First-principles data

gas-phase dissociative electron attachment e⁻ + Mn(allyl)2 → Mn(allyl) + allyl⁻ / PBE0-D3(BJ)//ωB97X-D3(BJ) (remark: not checked against measurements; a ground state's spin is unsure) / thermochemical threshold energy at 0 K: 1.65 eV
gas-phase dissociative attachment (e + Mo(OH)₂ → OH⁻ + Mo(OH)) / PBE0-D3(BJ)//ωB97X-D3(BJ) (remark: not checked against measurements) / thermochemical threshold energy at 0 K: 2.58 eV
the gas-phase dissociative ionization e⁻ + SiMe2(iPr) → SiMe(iPr)⁺ + CH3 + 2 e⁻ / PBE0-D3(BJ)//ωB97X-D3(BJ) (remark: not checked against measurements) / thermochemical threshold energy at 0 K: 10.12 eV
the gas-phase dissociative ionization e⁻ + GeMe(vinyl) → Ge(vinyl)⁺ + CH3 + 2 e⁻ / r2SCAN-D4//ωB97X-D3(BJ) (remark: not checked against measurements) / thermochemical threshold energy at 0 K: 9.50 eV
gas-phase dissociative ionization e⁻ + ZnCl2(NMe3) → ZnCl(NMe3)⁺ + Cl + 2 e⁻ / PBE0-D3(BJ)//ωB97X-D3(BJ) (remark: not checked against measurements) / thermochemical threshold energy at 0 K: 10.38 eV
electron-induced heterolytic cleavage YCl₃ → YCl₂⁺ + Cl⁻ in the gas phase / ωB97M-V//ωB97X-D3(BJ) (remark: not checked against measurements) / thermochemical threshold energy at 0 K: 8.32 eV
electron-impact dissociative attachment of PH₂F gas forming PHF and H⁻ / CCSD(T)//ωB97X-D3(BJ) (remark: not checked against measurements) / thermochemical threshold energy at 0 K: 2.59 eV
dissociative ionization of gaseous TaCl₃(NH₂) into TaCl₂(NH₂) + Cl⁺ + 2 e⁻ by electron impact / CCSD(T)//ωB97X-D3(BJ) (remark: not checked against measurements; a ground state's spin is unsure) / thermochemical threshold energy at 0 K: 17.30 eV
SiBr⁺ formation from gas-phase SiBr₂ (e⁻ + SiBr₂ → SiBr⁺ + Br + 2e⁻) / PBE0-D3(BJ)//ωB97X-D3(BJ) (remark: not checked against measurements) / thermochemical threshold energy at 0 K: 11.08 eV
the gas-phase dissociative ionization e⁻ + ScH2 → ScH + H⁺ + 2 e⁻ / CCSD(T)//ωB97X-D3(BJ) (remark: not checked against measurements; a ground state's spin is unsure) / thermochemical threshold energy at 0 K: 16.28 eV
dissociative attachment of a free electron to MoOClBr (gas phase, products MoOCl⁻ and Br) / ωB97M-V//ωB97X-D3(BJ) (remark: not checked against measurements; a ground state's spin is unsure) / thermochemical threshold energy at 0 K: 2.19 eV
electron-induced heterolytic cleavage RuF(CO) → Ru(CO)⁺ + F⁻ in the gas phase / ωB97M-V//ωB97X-D3(BJ) (remark: not checked against measurements) / thermochemical threshold energy at 0 K: 8.38 eV